compound, space group, system, theory, remark, result
CsNiC2N2Br, "I4/mmm, no. 139", "neutral C_N defect, 28-site supercell", GGA-PBEsol, "doubtful: the moment doesn't fit the electron count, so bands are partly filled on this k-mesh", net spin moment of the cell 2 μB; largest spin moment on one atom 1.378 μB
SnGe2C, "P-6m2, no. 187", "neutral V_Ge defect (next to 1 C), 32-site supercell", GAM, "doubtful: the moment doesn't fit the electron count, so bands are partly filled on this k-mesh", net spin moment of the cell 0.930 μB; largest spin moment on one atom 0.311 μB
Cu2MnSiSe4, "Pmn21, no. 31", "Bi_Si defect, 1-in-4 replacement", r2SCAN+rVV10, -, net spin moment of the cell 19 μB; largest spin moment on one atom 4.370 μB
Ga8PAs4Sb3, "Cm, no. 8", "neutral V_Ga defect (site 5 of 8), 32-site supercell", DFT-LDA, doubtful, net spin moment of the cell 0.009 μB; largest spin moment on one atom 0.001 μB
stibnite Sb2S3, "Pnma, no. 62", "C_S defect (2-fold site), 1-in-24 replacement", DFT-LDA, doubtful, net spin moment of the cell 0.070 μB
BaPb2C2O6F2, "R-3m, no. 166", "In_Pb defect, 1-in-8 replacement", PBEsol+D3, -, net spin moment of the cell 1 μB; largest spin moment on one atom 0.524 μB
zinc blende MgSe, -, "Cr_Mg defect, Cr doping level: 6.25%", mBJ, -, net spin moment of the cell 4 μB; largest spin moment on one atom 3.664 μB
BaCuPS4, "I-4, no. 82", "neutral V_P defect, 28-site supercell", DFT-LDA, "doubtful: the moment doesn't fit the electron count, so bands are partly filled on this k-mesh", net spin moment of the cell 0.796 μB; largest spin moment on one atom 0.125 μB